Zr at the Σ11 (113)[1-10] symmetric tilt grain boundary in bcc Mo, substituting for Mo 1.3 Å from the boundary plane, one solute atom per 0.99 nm² / DFT-r2SCAN (remark: this method missed its lab check) / segregation energy relative to a substitutional site in bulk Mo (negative = favorable segregation) -0.31 eV